Q: What does LAK on r²SCAN geometries give for a 3C-SiC crystal (F-43m) with 3.0×10²¹ indium atoms per cubic centimeter incorporated on 6.25% of its carbon sites (neutral dopants in a periodic supercell, undoped r2SCAN lattice parameters, without SOC) (remark: not checked against measurements; the valence band edge is ill-defined)?
A: The calculated mean energy of the second-lowest impurity band in the gap (above the valence band edge) is 1.61 eV, the calculated bottom of the second-lowest impurity band in the gap (above the valence band edge) is 1.18 eV, the calculated top of the second-lowest impurity band in the gap (above the valence band edge) is 2.02 eV, the filling of the second-lowest impurity band in the gap is 77 %, the share on In of the second-lowest impurity band in the gap is 32 % and the share on In's neighbors of the second-lowest impurity band in the gap is 25 %.

Task: estimate the scalar-relativistic r²SCAN result for the isolated neutral Ar–Rh diatomic system (lowest-energy state found, separate α and β spatial orbitals).
Answer: net number of unpaired spins (2 Å apart) 1, net number of unpaired spins (2.2 Å apart) 1, net number of unpaired spins (2.6 Å apart) 3, net number of unpaired spins (2.8 Å apart) 3 and net number of unpaired spins (3 Å apart) 3

Q: What does r²SCAN + T-matrix and Boltzmann transport give for interstitial Si in C (Fd-3m) (neutral, 2 unpaired electrons, 1e20 defects/cm³) (remark: this method missed its lab check; leaves out scattering by the defect's spin or reorientation)?
A: The lattice thermal conductivity at 300 K (free paths limited by boundaries to 20 nm) is 56.6 W/(m K), the lattice thermal conductivity at 300 K (free paths limited by boundaries to 100 nm) is 135 W/(m K) and the lattice thermal conductivity at 300 K (free paths limited by boundaries to 1000 nm) is 247 W/(m K).

Q: What does PBEsol ΔSCF on r²SCAN+rVV10 geometries give for an N atom (bonded to 3 C; one of 2 alike) of intact adsorbed 1,3-dimethylimidazol-2-ylidene on O-covered Mo(110) (0.50 ML, threefold sites, 2×1) (surface concentration Γ = 0.89 nm⁻²) (remark: not checked against measurements)?
A: The core-level N 1s binding-energy shift (relative to N bonded to 3 C in gaseous IMe, after adding the adsorbate-free surface's work function) is -0.06 eV.

Task: estimate the transition-state theory on r²SCAN+rVV10 result for the reaction NH3(g) → NH2* + H* (dissociative adsorption; NH2 goes to the Al atom and H to the N atom) at two bonded surface atoms (bare Al and bare N) on clean AlN(11-20) (1.07 nm² cell) (remark: this method missed its lab check on barriers).
Answer: log10 of the rate of crossing the barrier in s⁻¹ (from the gas at 1 Torr, per free site, 1600 °C) 4.7, log10 of the rate constant of crossing the barrier in s⁻¹ (from the adsorbed state, 1100 °C) 9.1, log10 of the rate constant of crossing the barrier in s⁻¹ (from the adsorbed state, 1350 °C) 9.8 and log10 of the rate constant of crossing the barrier in s⁻¹ (from the adsorbed state, 1600 °C) 10.3

Q: What does transition-state theory on rev-vdW-DF2//r²SCAN+rVV10 give for the reaction MoCl5 → MoCl4* + Cl* at a full inhibitor layer of phenol (bound by phenol + OH* → C6H5O* + H2O; 3.6 per nm²), less one molecule per cell, on amorphous Al2O3 surface bearing 7.2 OH groups per nm² (1.11 nm² surface unit cell, gas-phase pressure of 10 Pa) (remark: not checked against measurements; from a constrained structure, not a true saddle; one patch of a glass that a learned potential made; the product can fall back, so it assumes a further step that takes 1 s; the slab has a lower form; with estimated vibrations)?
A: The log10 of the net rate per site in s⁻¹, ignoring competing reactions (250 °C) is -12.9, the log10 of the net rate per site in s⁻¹, ignoring competing reactions (400 °C) is -13.1 and the log10 of the net rate per site in s⁻¹, ignoring competing reactions (550 °C) is -13.2.

Q: What does r2SCAN meta-GGA give for Si3Ge (P-4m2) with Te on 12.5% of the Ge sites (1.5×10²¹ cm⁻³) (ordered alloy, periodic array of neutral dopants, at the undoped r2SCAN lattice, no spin-orbit coupling) (remark: the same calculation in HSE06 missed its lab check)?
A: The calculated change in the band gap (undoped host with as many electrons in jellium) is -0.017 eV.

Q: What does ωB97X-D3(BJ) give for gaseous S(O)H (name: hydridooxosulfur)?
A: The harmonic wavenumber (mode 1 of 3 in ascending order) is 1052 cm-1, the harmonic wavenumber (mode 2 of 3 in ascending order) is 1128 cm-1 and the harmonic wavenumber (mode 3 of 3 in ascending order) is 2516 cm-1.